compound, symmetry, system, method, remark, defect formation enthalpy ΔH_f [eV]
Ge2Si, No. 156, "neutral O at an interstitial site (O_i), 36-atom cell, Si-rich growth conditions", RPBE, doubtful: it includes the strain energy of another functional's geometry, -1.83
Al3Ag, No. 221, "neutral antisite Ag on the Al sublattice (Ag_Al), 32-atom cell, Al-rich growth conditions", GGA-PBE, -, -0.46
aurostibite (AuSb2), -, "neutral vacant Au site (Va_Au), 24-atom cell, Au-rich growth conditions", RPBE, doubtful: it includes the strain energy of another functional's geometry, 0.75
antiperovskite La3InN, Pm-3m, "neutral In vacancy, 40-atom cell, from the pure elements", AM05, doubtful: it includes the strain energy of another functional's geometry, 3.29
Al2PAs, No. 160, "neutral vacant P site (Va_P), biaxial ε_∥ = +1.2% in (0001) ({111} in cubic indices), 28 atoms/cell, μ_i from the pure elements", LDA, doubtful: it includes the strain energy of another functional's geometry, 4.53
PtNi3Si4, Pmc21, "neutral Ni vacancy (site 1 of 3), 32-atom cell, from the pure elements", r²SCAN, doubtful: it includes the strain energy of another functional's geometry, 2.26
Cs3RbF4, No. 221, "neutral vacant F site (Va_F) (next to 4 Cs and 2 Rb), 32-atom supercell, elemental reference states", SevenNet-0 (machine-learned potential), -, 3.63
MgZn3S2Se2, P3m1, "neutral Se vacancy (next to 3 Mg and 1 Zn), 32-atom cell, from the pure elements", LDA, doubtful: it includes the strain energy of another functional's geometry, 3.62